DFT results

compound  symmetry  case  method  CBM depth below vacuum [eV]
In3BiSe6(010) surface  P21/m, no. 11  film thickness 8.3 Å  HSE12  3.90